DFT results

Crystal & Symmetry & Method & Largest shear thickness coupling k2 [%] & Largest clamped film e31f [C/m²] & Largest harvesting figure [GPa] \\
\hline
monoclinic MnTiVSe$_2$S$_2$ & Cm, No. 8 & r2SCAN and PBEsol+U & 3.3 & 0.67 & 2.5 \\
cubic Zn$_4$P$_6$N$_{12}$Se & I$\bar{4}$3m, No. 217 & DFT-r2SCAN & 0.2 & 0.12 & 0.2 \\
MgH4C4O6 & I222 & DFT-r2SCAN & 0.7 & 0.12 & 0.37 \\
α-Cu(IO$_3$)$_2$ & - & r2SCAN and HSE06 & 30.7 & 0.42 & 1.8 \\
tetragonal FePdTeO$_6$ & P4$_2$nm, No. 102 & PBEsol+U & 1.5 & 0.65 & 2.3 \\
orthorhombic BaB$_4$O$_7$ & Pmn2$_1$, No. 31 & DFT-r2SCAN & 1.8 & 0.81 & 7.7 \\
Ca6Co(CN2)2N3 & P21212 & r2SCAN and PBEsol+U & 4.3 & 0.64 & 3.2 \\
tetragonal Zr$_2$FePtSb$_2$ & I$\bar{4}$2d, No. 122 & DFT-r2SCAN & 1.8 & 0.80 & 2.5 \\
orthorhombic WMoO$_6$ & Amm2, No. 38 & DFT-r2SCAN & 4.7 & 0.43 & 1.9 \\
TlAgTeO3 & Iba2 & r2SCAN+rVV10 and r2SCAN & 7.4 & 0.47 & 1.4 \\
rhombohedral YBiNi$_2$O$_6$ & R3, No. 146 & r2SCAN+U and HSE06 & 5.0 & 0.78 & 5.4 \\
cubic FeN & F$\bar{4}$3m, No. 216 & PBEsol+U & 1.7 & 0.54 & 1.5 \\
sulvanite Cu$_3$NbTe$_4$ & P$\bar{4}$3m, No. 215 & r2SCAN+rVV10 and r2SCAN & 0.4 & 0.10 & 0.1 \\
monoclinic IrSiS & P2$_1$, No. 4 & DFT-r2SCAN & 0.1 & 0.11 & 0.07 \\
tetragonal SrCu$_4$TiO(PO$_4$)$_4$ & P42$_1$2, No. 90 & r2SCAN and HSE06 & 0.4 & 0.21 & 0.48 \\
HfZrO4 & I41md & DFT-r2SCAN & 0.0 & 0.01 & 0 \\
orthorhombic InP$_4$N$_7$ & Pmn2$_1$, No. 31 & DFT-r2SCAN & 0.5 & 0.64 & 3.1 \\
monoclinic ScGa$_7$N$_8$ & Cm, No. 8 & DFT-r2SCAN & 3.2 & 0.74 & 5.3 \\
K2S3 & Cmc21 & r2SCAN+rVV10 and r2SCAN & 0.7 & 0.22 & 0.83 \\
langasite-type Sr$_3$Fe$_3$NbSi$_2$O$_{14}$ & - & r2SCAN+U and HSE06 & 5.4 & 0.67 & 3.9 \\
triclinic ZnIn$_2$Te$_2$Se$_2$ & P1, No. 1 & r2SCAN+rVV10 and r2SCAN & 1.5 & 0.19 & 0.36 \\
GaAlSb2 & I-42d & r2SCAN+rVV10 and r2SCAN & 0.4 & 0.15 & 0.2 \\
monoclinic Sr$_4$V$_4$O$_{11}$ & Pm, No. 6 & r2SCAN+U and HSE06 & 1.9 & 0.77 & 2.2 \\
monoclinic AgMnInTe$_3$ & Cm, No. 8 & r2SCAN+rVV10 and PBEsol+U & 0.4 & 0.10 & 0.1 \\
Ca4Al6O12(SO4) & I-4 & DFT-r2SCAN & 4.1 & 0.39 & 2.1 \\
defect chalcopyrite ZnIn$_2$Se$_4$ & - & r2SCAN+rVV10 and r2SCAN & 1.8 & 0.25 & 0.7 \\
SmFe3(BO3)4 & R32 & r2SCAN+U and HSE06 & 12.6 & 1.69 & 23.6 \\
beta-SnB$_4$O$_7$ & - & DFT-r2SCAN & 9.8 & 1.50 & 9.7 \\
monoclinic CaLaCrMoO$_6$ & Pc, No. 7 & r2SCAN+U and HSE06 & 0.2 & 0.28 & 0.44 \\
AgPSe2 & P212121 & r2SCAN+rVV10 and r2SCAN & 0.3 & 0.04 & 0.03 \\
SiNF & Pmn21 & r2SCAN+rVV10 and r2SCAN & 0.3 & 0.12 & 0.28 \\
orthorhombic YAl$_2$N$_3$ & Cmc2$_1$, No. 36 & DFT-r2SCAN & 9.2 & 1.56 & 15.7 \\